Simulation summary

## a C dangling bond (backed by three Si) near the interface of SiO2 on the polar faces of 4H-SiC, 0.8 Å into the 4H-SiC from interface 2, the C face, (000-1), of 4H-SiC against SiO2, total charge 0, reaction: C• + NH3 → C-NH2 + H
DFT-HSE06 results
remark: one path at one site in one model; not checked against measurements
activation energy of the forward reaction: 3.43 eV
reverse activation energy: 1.09 eV
reaction energy (negative = exothermic): 2.33 eV

## Si dangling bond back-bonded to three Si atoms near the SiO2/Si(001) interface, 0.7 Å into the Si from interface 2, total charge 0, reaction: Si• + H2 → Si-H + H
DFT-r2SCAN results
remark: one path at one site in one model; the released atom ends up bonded, not free; an end point may not be fully relaxed; more than one step, with one saddle converged; the same calculation in HSE06 missed its lab check
activation energy of the forward reaction: 1.19 eV
reverse activation energy: 1.09 eV